DFT results

At the DFT-LDA level, MnFe2Ni9 (space group Cmmm) shows a DOS within ~0.4 eV of E_F of 0.980 states/eV per atom, a spin polarisation in the vicinity of the Fermi level of -32.09 % and a maximum spin magnetic moment on a single atom of 3.170 μB.